Q: What does r2SCAN give for an H atom in an interstitial position near the boundary between nitrided SiO₂ and 4H-SiC polar faces (0.2 Å into the amorphous SiO2 from interface 2, the C face, (000-1), of 4H-SiC against nitrided SiO2, bonded to 1 N at charge +1, bonded to 1 C at charge -1) (remark: one site in one model; a metastable level in HSE06; includes a wider rearrangement of the stack; its rebonding leaves an atom further out short of a bond; the same calculation in HSE06 missed its lab check)?
A: The E(+1/0) − EV in terms of the 4H-SiC valence band edge is 1.04 eV and the E(0/-1) − EV in terms of the 4H-SiC valence band edge is 1.18 eV.

Task: estimate the HSE06 result for a Si vacancy near the Al₂O₃/4H-SiC(0001) interface (1.4 Å into the 4H-SiC from interface 2, the C face, (000-1), of 4H-SiC against Al2O3, at a site bonded to 4 C) (remark: one site in one model; the defect moves or rebonds away from this site; includes a wider rearrangement of the stack; not converged with the cell's size; this method missed its lab check).
Answer: E(+2/0) − EV in terms of the 4H-SiC valence band edge 2.81 eV, EC − ε(+2/0) of 4H-SiC 0.33 eV, Fermi level above the amorphous Al₂O₃ VBM at which charge states +2 and 0 have equal formation energy 5.28 eV and depth of the (+2/0) defect level below the conduction band edge of amorphous Al₂O₃ 0.15 eV